Crystal  Space group  Case  Theory  Remark  Result
Mg2Cd2HgTe5 (magnesium cadmium mercury telluride)  R3m  -  PBEsol  -  directionally averaged hole effective mass (harmonic mean) 0.157 m_e; G_VRH 12.98 GPa; E_Hill 35.06 GPa; elastic stiffness c11 61.12 GPa; elastic stiffness c12 31.04 GPa
Ba2MnH7 (barium manganese hydride)  Cm  in the unit cell of Ba2ReH7  HSE06  without LO-TO splitting  top zone-centre optical mode 1794 cm-1